Computed values

r2SCAN+D3(BJ) run on Ta2TiMoS8 (Pmm2) finished: V/N = 19 Å^3/atom
Stillinger-Weber (force field) run on CdHgZnTe3 (P3m1) finished: second-order elastic constant C44 = 15.19 GPa, ν_VRH = 0.327, longitudinal wave speed cL in a polycrystal = 3.274 km/s, isotropic aggregate VS = 1.659 km/s, elastic-constant Debye temperature TD = 174.6 K
SevenNet-l3i5 (machine-learned potential) run on full-Heusler TiRu2Al finished: bulk modulus K = 181 GPa
rev-vdW-DF2 run on Pb8S3Se5 (Pm), -1.6% biaxial strain in the (001) plane (remark: doubtful: the gap is so narrow that the bands may be inverted) finished: directional harmonic mean hole mass ⟨1/mh*⟩⁻¹ = 0.144 m_0